Calculated properties

Within HSE06 hybrid DFT, NaLiBrCl in R3m is found to have a calculated VBM–CBM gap of 5.85 eV. Within DD-RSH-CAM with spin-orbit coupling, RbTaO3 in R3m, no. 160 is found to have a calculated VBM–CBM gap of 4.79 eV.